Simulation summary

Crystal  Case  Functional  Remark  Minimum bond distance r_min(Pd–Pd) [Å]  Upper end of the Pd–Pd bond-length range [Å]  d(Pd–Ti_ads) [Å]
clean (111) surface of palladium  surface Pd atom (bonded to 9 Pd, and to Ti of the adsorbate; 0.1 Å above the adsorbate-free surface's top heavy atom) beside the adsorbed product of the step Ti(NMe2)4 → Ti(NMe2)3* + NMe2*, coverage 0.95 per nm²  r2SCAN+rVV10  the product may have lower forms  2.73  2.83  2.43